Simulation summary

At the r2SCAN with HSE06 band edges level, WC on InGaAs2(110) (remark: this method failed a lab check: a barrier's change between two contacts on one III–V crystal; this method failed a lab check: a barrier's change between two nitrides or other such compounds on Si or Ge) shows an n-type Schottky barrier height of -0.325 eV and a p-type Schottky barrier height of 0.843 eV. At the r2SCAN+rVV10 with HSE06 band edges level, hexagonal AlN(0001)A contacted by fcc Ni(111) (remark: this method failed a lab check: a barrier's change between two metals on one substrate) shows an n-type Schottky barrier height of 2.99 eV and a p-type Schottky barrier height of 2.66 eV. When Cu on ZnS is measured, the Schottky barrier for electrons is 1.75 eV (300 K, vacuum cleaved, photoresponse). At the r2SCAN+rVV10 with HSE06 band edges level, cubic ZnS(110) contacted by fcc Cu(111), coincidence cell 3 (remark: this method failed a lab check: a barrier's change between two metals on one substrate) shows an n-type Schottky barrier height of 1.38 eV and a p-type Schottky barrier height of 2.02 eV. At the r2SCAN+rVV10 with HSE06 band edges level, Pm-3m TmAu(110) on Fd-3m ZnCr2O4(110) (remark: this method failed a lab check: a barrier's change between two metals on one substrate; 4f levels left out) shows an n-type Schottky barrier height of 1.73 eV and a p-type Schottky barrier height of 2.52 eV. According to r2SCAN+rVV10 with HSE06 band edges, LaScO₃(001) with a V(110) overlayer has an n-type Schottky barrier height of 1.13 eV. At the r2SCAN+rVV10 with HSE06 band edges level, hexagonal GaN(10-10) contacted by cubic ZrN(100) (remark: this method failed a lab check: a barrier's change between two metals on one substrate) shows an n-type Schottky barrier height of 1.38 eV and a p-type Schottky barrier height of 1.82 eV. According to r2SCAN+rVV10 with HSE06 band edges, monoclinic B₄C(010) contacted by 3C-Ag(111) (remark: this method failed a lab check: a barrier's change between two metals on one substrate) has an n-type Schottky barrier height of 2.40 eV and a p-type Schottky barrier height of 1.38 eV. At the r2SCAN+rVV10 with HSE06 band edges level, cubic CaO(100) contacted by cubic PrH₂(111) (remark: this method failed a lab check: a barrier's change between two metals on one substrate; 4f levels left out) shows an n-type Schottky barrier height of 1.68 eV and a p-type Schottky barrier height of 3.63 eV. At the r2SCAN+rVV10 with HSE06 band edges level, P63/mmc Ta2GaC(0001) on Pmc21 AlGaN2(100) [wurtzite (11-20)] (remark: this method failed a lab check: a barrier's change between two metals on one substrate) shows an n-type Schottky barrier height of 1.42 eV and a p-type Schottky barrier height of 2.97 eV. According to r2SCAN+rVV10 with HSE06 band edges, cubic Li₂Te(111) contacted by trigonal HfTe₂(0001) (remark: this method failed a lab check: a barrier's change between two metals on one substrate) has an n-type Schottky barrier height of 2.86 eV and a p-type Schottky barrier height of 0.0587 eV. At the r2SCAN+rVV10 with HSE06 band edges level, P63/mmc Ti(10-11) on F-43m SiGe(110) (remark: this method failed a lab check: a barrier's change between two metals on one substrate) shows an n-type Schottky barrier height of 0.660 eV and a p-type Schottky barrier height of 0.348 eV. At the r2SCAN+rVV10 with HSE06 band edges level, orthorhombic CaTiO₃(010) contacted by cubic YZn(100) (remark: this method failed a lab check: a barrier's change between two metals on one substrate) shows an n-type Schottky barrier height of 0.183 eV and a p-type Schottky barrier height of 3.74 eV. According to r2SCAN with HSE06 band edges, the HfN/Si(001) metal-semiconductor junction (remark: this method failed a lab check: a barrier's change between two nitrides or other such compounds on Si or Ge) has an n-type Schottky barrier height of 0.317 eV and a p-type Schottky barrier height of 0.802 eV. At the r2SCAN+rVV10 with HSE06 band edges level, cubic LiCl(100) contacted by face-centered cubic Pt(100) (remark: this method failed a lab check: a barrier's change between two metals on one substrate) shows an n-type Schottky barrier height of 4.43 eV and a p-type Schottky barrier height of 3.46 eV. According to r2SCAN+rVV10 with HSE06 band edges, Fm-3m NiSi2(110) on Fddd InOF(100) (remark: this method failed a lab check: a barrier's change between two metals on one substrate) has an n-type Schottky barrier height of -0.457 eV and a p-type Schottky barrier height of 3.60 eV. According to r2SCAN with HSE06 band edges, the Ru₂Si/AlGaSb₂(110) metal-semiconductor junction (remark: this method failed a lab check: a barrier's change between two contacts on one III–V crystal; this method failed a lab check: a barrier's change between two nitrides or other such compounds on Si or Ge) has an n-type Schottky barrier height of 0.419 eV and a p-type Schottky barrier height of 0.429 eV.